Computed values

clean (010) face of orthorhombic NiSi (Pnma, shortest axis b), surface Ni atom (bonded to 5 Si, and to Al of the adsorbate; 0.1 Å below the adsorbate-free surface's top heavy atom) beside reacted AlEt3 (split into C4H10Al (on Ni) and C2H5 (on Si)), θ = 0.89 nm⁻² by RPBE ΔSCF on r2SCAN+rVV10 geometries (remark: its lab check passed, but had no case like this; the thin slab distorts; the surface is metastable, as it has a lower form; its calibration, in a metal, may not carry over; other products may be lower) => Ni 2p3/2 BE (vs. EF, one-point calibration to experiment) 853.15 eV
clean NiAl(110) slab, surface Ni atom (bonded to H, 6 Al and 4 Ni, and to Si of the adsorbate; level with the adsorbate-free surface's top heavy atom; one of 2 alike) beside intact adsorbed SiH2(NMe2)2, θ = 1.08 nm⁻² by PBEsol ΔSCF on r2SCAN+rVV10 geometries (remark: its lab check passed, but had no case like this) => Ni 2p3/2 BE (vs. EF, one-point calibration to experiment) 853.33 eV, Ni 2p3/2 CLS relative to the substrate component 0.46 eV